Simulation summary

cyclo[C(CHCH)CHCHCHCH] adsorbed on Rh(100) | RPBE//rev-vdW-DF2 (remark: the same calculation in rev-vdW-DF2 missed its lab check) | formation energy (against CH4(g) and H2(g)) 7.72 eV